First-principles data

Ta substituting for Ti in ZrTiMoCu [F-43m] (1 in 8) was studied in optB86b-vdW (remark: doubtful: it includes the strain energy of another functional's geometry), where its ΔE_sub equals 0.3 eV.
Sc-site Hf (HfSc) in ScSrSb [P4/nmm, No. 129] (1/8 substitution) was studied in DFT-HSE06, where its N(E) within ~0.4 eV of EF equals 0.573 states/eV per atom.